crystal	case	method	remark	⁷¹Ga C_Q [MHz]
low-density non-crystalline InGaZnO4 (mass density 4.75 g/cm³)	Ga atom (bonded to 4 O at 1.84 to 1.86 Å), defect-free, melt-quenched sample 3	r2SCAN with semicore states	such values missed their lab check; a learned potential made the glass	-4.6